Calculated properties

Formula, Theory, Remark, Site-to-site standard deviation of the energy difference between the OH configuration with two adjacent trapped electrons and the hydride configuration (q = -1) [eV]
interstitial H in non-crystalline In-Ge oxide of metal ratio In:Ge = 5:1, HSE06, "a learned potential made the glass; not checked against measurements; some of its traps are shallow in r2SCAN, and may ionise in a larger cell", 0.43
interstitial H in non-crystalline In-W oxide of metal ratio In:W = 14:1, HSE06, "a learned potential made the glass; not checked against measurements; some of its traps are shallow in r2SCAN, and may ionise in a larger cell", 0.36